Within DFT-PBEsol, the (10-10) surface of RhB (space group P63/mmc) (5.8 Å film) is found to have a surface energy γ of 2.70 J m⁻².

The (111) face of cubic NiCu$_{2}$ intermetallic (space group Fm$\bar{3}$m) (19.0 Å thick) was studied in DFT-r2SCAN (remark: doubtful: it includes the strain energy of another functional's geometry), where its surface energy γ equals 1.18 J m⁻².

Within DFT-PBEsol, the (0001) face of hexagonal sodium antimonide (space group P6$_{3}$/mmc) (9.5 Å thick) is found to have a surface energy γ of 0.28 J m⁻².

The (001) face of rocksalt zinc oxide (space group Fm$\bar{3}$m) (8.5 Å thick) was studied in DFT (LDA) (remark: doubtful: it includes the strain energy of another functional's geometry), where its surface energy γ equals 0.99 J m⁻².

Within PBEsol+D3(BJ), the (110) face of tetragonal Na$_{2}$HF (space group P4/mmm) (9.4 Å thick) (remark: doubtful: it includes the strain energy of another functional's geometry) is found to have a surface energy γ of 0.50 J m⁻².

Within DFT-PBEsol, the (001) face of R-manganese dioxide (9.3 Å thick) (remark: not the ground state) is found to have a surface energy γ of 0.72 J m⁻².

Within DFT-PBE, the (001) face of monoclinic hafnium tin oxide (HfSnO$_{4}$) (space group P2/c) (5.3 Å thick) is found to have a surface energy γ of 1.20 J m⁻².

The (001) face of CrB-type niobium monoboride (space group Cmcm) (7.9 Å thick) was studied in DFT-PBEsol (remark: doubtful: it includes the strain energy of another functional's geometry), where its surface energy γ equals 3.56 J m⁻².